Simulation summary

Formula  Case  Theory  Remark  Transition level below conduction band (+2/0, between each charge's most stable site) [eV]
V_O defect in amorphous InGaZnO$_4$ generated with a cooling rate of 3 K/ps  S8 (168-atom structural model)  HSE06 (relaxed in HSE06)  a learned potential made the glass; not checked against measurements; the RPA puts such levels lower in energy; corrected for the glass's own relaxation  -0.21